First-principles data

ZrTa7C4 [Pm] | HSEsol | cell volume per atom: 14 Å³/atom
RuBi2AlO6 [R-3] | MACE-MPA-0 (machine-learned potential) | cell volume per atom: 12 Å³/atom
ZnAl4As4Te [R3m] | vdW-DF | computed minimum direct band gap: 1.522 eV
SnPtS4 [P-4m2] | r²SCANh | computed minimum direct band gap: 2.444 eV
Cu3IrGa8 [Pm-3m] | PBEsol | isotropic shear modulus μ (Hill approximation): 31.19 GPa | VRH Young's modulus: 84.79 GPa | elastic stiffness coefficient c11: 128.6 GPa | elastic stiffness coefficient c12: 86.13 GPa | elastic stiffness coefficient c44: 40.37 GPa | isotropic Poisson ratio (VRH): 0.359
CoAuCuBi3 [P-3m1], -0.8% biaxial strain in the (11-20) plane | r2SCAN | cell parameter a: 4.322 Å | lattice constant c: 15.94 Å | density: 12.09 g/cm3 | avg. NN distance r_NN: 2.677 Å | minimum first-shell coordination distance d_min of Co: 2.521 Å | longest Co–X distance (X = first-shell neighbor): 2.775 Å
La2Pt5Si2 [P4/mmm] | PET-OMat-S (machine-learned potential) | cell volume per atom: 19 Å³/atom
Cd3MgS2Se2 [Cmmm], +1% uniaxial strain along [010] | MACE-MPA-0 (machine-learned potential) | total energy per atom referenced to zero strain: 0.550 meV atom⁻¹ | uniaxial stress (tension positive): 0.800 GPa
Ti2Co3Cu2 [R3m] | r2SCAN | near-Fermi-level density of states (DOS, window half-width ≈ 0.2 eV): 0.777 states/eV per atom | spin polarization P close to the Fermi level: -13.24 % | largest local spin magnetic moment μ_spin: 1.992 Bohr magnetons
AuCuFe2O4 [P-6m2], +2.4% biaxial strain in the (0001) plane, other dimensions held | LAK | largest local spin magnetic moment μ_spin: 4.148 Bohr magnetons
SrAu2Ga2 [P4/nmm], at 3 GPa | r2SCAN | cell parameter a: 4.452 Å | lattice constant c: 10.41 Å | density: 9.997 g/cm3 | avg. NN distance r_NN: 2.730 Å | minimum first-shell coordination distance d_min of Au: 2.535 Å | longest Au–X distance (X = first-shell neighbor): 2.600 Å
Pb2S3 [P21/c] | r2SCAN | minimum first-shell coordination distance d_min of S: 2.607 Å | longest S–X distance (X = first-shell neighbor): 3.351 Å
Ta8NiC4S8 [R-3m], +0.5% biaxial strain in the (0001) plane | PET-OMat-S (machine-learned potential) | cell volume per atom: 15 Å³/atom
LaPd4Al2 [I4/mmm] | r2SCAN | cell volume per atom: 17 Å³/atom
CsNa2Sb [R3m] | r2SCAN | formation energy: -0.5 eV per atom
CrNi3 [Pmmm], +1.5% biaxial strain in the (001) plane | r2SCAN | total magnetic moment per atom: 0.9 μB per atom